r²SCAN gives FePt$_6$Zn (space group No. 123) a density of states at the Fermi level of 0.77 per eV per atom. r²SCAN gives Sc$_8$CSe$_3$S$_3$ (space group No. 166) a compression modulus of 87 GPa.